formula  space group  system  method  result
Ta2Re7  P-3m1  -  rSCAN  D(E) averaged from about 0.2 eV below to about 0.2 eV above EF 0.710 states/eV per atom
monoclinic CoCu5  P2/m  -  PBEsol+SOC  D(E) averaged from about 0.2 eV below to about 0.2 eV above EF 0.551 states/eV per atom; largest on-site spin moment 1.308 μ_B; max. abs. orbital moment on a single atom 0.085 μ_B
Hf4Ru5Zn  P4/mmm  -  PBEsol  D(E) averaged from about 0.2 eV below to about 0.2 eV above EF 0.361 states/eV per atom; G_VRH 101.6 GPa; modulus of elasticity (Hill average) 262.9 GPa; elastic stiffness constant C11 373.4 GPa; elastic stiffness constant C12 136.5 GPa; elastic stiffness constant C13 125.6 GPa
A15 Nb3Ir  -  ε_[111] = +1%, uniaxial  HSE06  D(E) averaged from about 0.2 eV below to about 0.2 eV above EF 0.272 states/eV per atom